We ran PBEsol on Sr₂HfTiSe₆ (P4mm, tetragonal) (at 0.5 gigapascals) and found that its density of states within about 0.2 eV of the Fermi level is 0.176 states/eV per atom.
We ran r2SCAN on YCu2GeP (I4mm) and found that its volume is 15.9 Å³/atom.
When indium oxide (Pbcn, orthorhombic) (sheared by +2.4% between the [001] and [010] axes) is calculated with PBEsol (remark: doubtful), the hole mass (harmonic mean over directions) is 2.272 m_e.
When C₈H₈N₄O₂ (P2₁/c, monoclinic) is calculated with HSE06+D3, the longest distance from H to its first shell of neighbours is 1.094 Å.
When PdAuIn (I4mm) is calculated with WC, the density of states within about 0.2 eV of the Fermi level is 0.368 states/eV per atom and the mean Fermi velocity is 10.18 10⁵ m/s.
When SrAlGeH (P3m1) is calculated with MS2, the mean electron effective mass is 0.33 m_e.
We ran DSH on Ag₃InP₂O₈ (C2/m, monoclinic) and found that its calculated band gap is 4.37 eV.
When Co₂Ru₄Ni₆Cu₃ (C2/m, monoclinic) (under uniaxial strain of -2.25% in the [010] direction, other dimensions fixed) is calculated with N12, the density of states within about 0.4 eV of the Fermi level is 1.227 states/eV per atom, the spin polarisation near the Fermi level is -5.21 % and the largest spin moment on one atom is 0.494 μB.